First-principles data

According to r2SCAN, the Mn₂Ir (010) surface in No. 65 has a surface energy σ of 2.47 J/m². At the r2SCAN level, the La₅Ni₂Al₃ (110) surface in No. 63 (no spin) shows a surface energy σ of 0.89 J/m². According to r²SCAN+rVV10, the (210) surface of KSrVO4 in Pnma has a surface energy σ of 0.73 J/m². According to r²SCAN+rVV10, the ErAsTe (101) surface in No. 62 has a surface energy σ of 0.86 J/m². At the r2SCAN level, the La₂AgN (011) surface in No. 63 shows a surface energy σ of 0.85 J/m². According to r2SCAN, the InSbTe₃ (0001) surface in No. 160 has a surface energy σ of 0.05 J/m². According to r2SCAN, the Ti₄VSi₃ (310) surface in No. 140 has a surface energy σ of 2.50 J/m². According to r2SCAN, the ErIrSi (201) surface in No. 62 has a surface energy σ of 1.70 J/m². According to r2SCAN, the (0001) surface of Ir2Sn2Si in P63/mmc has a surface energy σ of 0.71 J/m². At the r²SCAN+rVV10 level, the (130) surface of BaYCuSe3 in Cmcm shows a surface energy σ of 0.59 J/m². According to r2SCAN, the Ru₂B (0001) surface in No. 164 has a surface energy σ of 2.18 J/m². According to r2SCAN, the MgHf₃N (100) surface in No. 221 has a surface energy σ of 1.74 J/m².